With DFT (r2SCAN), we obtain for a silicon dangling bond back-bonded to three nitrogen atoms near the interface of Si3N4 on polar Al0.25Ga0.75N faces (1.0 Å into the amorphous Si3N4 from interface 2, the N face, (000-1), of Al0.25Ga0.75N against Si3N4, total charge 0, reaction: Si-H → bare Si + H on a nearby anion) (remark: one path at one site in one model; not checked against measurements) a reaction energy of 1.60 eV.